Task: estimate the rev-vdW-DF2 result for monoclinic OsGe2 (osmium digermanide) [C2/m].
Answer: lattice constant a 9.060 Å, lattice constant b 3.121 Å, lattice constant c 7.724 Å and cell angle β 119.20 degrees